First-principles data

With r2SCAN, we obtain for the germanium–boron complex (Ge_{Al}–B_{Al}) in AlN (charge +1, Cs symmetry, atom: the defect's B, with 4 N as neighbours) an Einstein wavenumber ν̃_E in the stiffest direction with the remaining atoms held fixed of 667 cm-1, a ν̃_E (intermediate-stiffness axis, all other atoms fixed) of 643 cm-1 and an Einstein wavenumber along the softest principal axis (all other atoms fixed) of 543 cm-1.

Calculations on As on Si's site next to P on Si's site in 4H-SiC (space group P63mc) (4H polytype, charge 0, Cs symmetry, atom: the defect's P, with 4 C as neighbours) with r2SCAN (remark: the structure may be metastable in r2SCAN) yield an Einstein wavenumber ν̃_E in the stiffest direction with the remaining atoms held fixed of 604 cm-1, a ν̃_E (intermediate-stiffness axis, all other atoms fixed) of 519 cm-1 and an Einstein wavenumber along the softest principal axis (all other atoms fixed) of 422 cm-1.